## CoSbF6 (space group P-3)
r2SCAN+U+rVV10 results
remark: the magnetic order is undecided
highest magnetic moment on any atom: 2.65 μB
volume magnetization μ_0M: 0.00 T
FM stabilisation energy against the most favourable competing order: -1 meV per magnetic atom

## (AsF3)(BF3) (space group P-1)
r2SCAN+rVV10 results
atomic volume: 14.4 Å³ per atom